## amorphous Si3N4 film surface with NH2 and NH site densities of 4.3 and 4.3 nm⁻², respectively, reaction [C5H7O2]* + RuO4 → [C5H7O2]O2RuO2* at a full inhibitor layer of acetylacetone (enol) (bound by Hacac + NH2* → C5H7O2* + NH3; 3.4 per nm²), surface cell area 1.16 nm²
r²SCAN+rVV10 results
remark: one patch of a glass that a learned potential made; the slab has a lower form
shorter forming-or-breaking C-O distance at the TS: 2.10 Å
longer reacting C-O distance at the transition state: 2.16 Å

## a-Al2O3 with a surface OH coverage of 7.2 per nm², reaction O-[C2H5]* + MoO2Cl2 → O-MoOCl2(O[C2H5])* at a full inhibitor layer of iodoethane (bound by EtI + H* → C2H5* + HI; 4.5 per nm²), less one molecule per cell,, surface cell area 1.11 nm²
r²SCAN+rVV10 results
remark: one patch of a glass that a learned potential made; the slab has a lower form
shorter forming-or-breaking C-O distance at the TS: 2.39 Å
longer reacting C-O distance at the transition state: 2.40 Å
TS bond length of the reacting Mo–O pair: 1.93 Å